Calculated properties

| formula | symmetry | functional | bulk modulus [GPa] |
|---|---|---|---|
| cubic potassium metaantimonate | Fd-3m | r2SCAN | 132 |
| double perovskite Ca2MnWO6 | - | r2SCAN+U | 145 |